Computed values

r2SCAN meta-GGA predicts that rhombohedral Pt3AuSb8 [#148] has a lattice constant a of 9.272 Å and a lattice constant c of 11.38 Å.
r2SCAN+rVV10 gives Ta-site Li in rhombohedral TaS2 [#166] (substituted fraction x = 1/8) a lattice constant a of 3.413 Å, a lattice constant c of 35.56 Å, a mean distance from the doped site to its 6 nearest neighbours of 2.476 Å and a change in volume per atom of 1.042 %.